- ZnSeO3·H2O (P21/c): strained cells' stresses (r²SCAN) longitudinal modulus used as AMSET input 47 GPa
- monoclinic ordered Sc2Te0.5S2.5 (C2/m, monoclinic), temperature: 300: Boltzmann equation in the hybrid HSE06 orientationally averaged κ_ph at room temperature from the BTE with HSE06 force constants 4.25 W m-1 K-1, lattice thermal conductivity along the least conductive direction at room temperature (BTE, HSE06) 2.18 W m-1 K-1, max/min LTC anisotropy at room temperature (DFT-HSE06 + BTE) 3.15, average phonon linewidth as a percentage of frequency at room temperature from a BTE calculation at the HSE06 level 1.81 %, proportion of lattice thermal conductivity due to interband phonon tunnelling at room temperature (Boltzmann transport, HSE06) 5.12 %